We ran TASK on an O vacancy with 2 N in place of 2 O beside it near the interface of amorphous SiO2 on amorphous InGaZnO4 (model 2) (1.3 Å into the amorphous InGaZnO4 from interface 2) (remark: one site in one model; the glass itself may hold the carrier; the same calculation in HSE06 missed its lab check) and found that its +2/0 trap level above the valence band edge of amorphous InGaZnO₄ is 0.49 eV.
We ran hybrid DFT (HSE06) on O_i point defect near the interface of a-Al₂O₃ on a-InGaZnO₄ (5.3 Å into the amorphous InGaZnO4 from interface 2, bonded to 1 Ga + 1 O + 1 Zn at charge +2, bonded to 1 Ga + 2 In at charge -2) (remark: one site in one model; the glass itself may hold the carrier; not converged with the cell's size; its depth differs with its charge; this method missed its lab check) and found that its 0/-2 trap level above the valence band edge of amorphous InGaZnO₄ is 1.87 eV, its CTL (0/-2) depth below the a-InGaZnO₄ CBM is 0.75 eV, its 0/-2 trap level above the valence band edge of amorphous Al₂O₃ is 1.79 eV and its CTL (0/-2) depth below the a-Al₂O₃ CBM is 3.64 eV.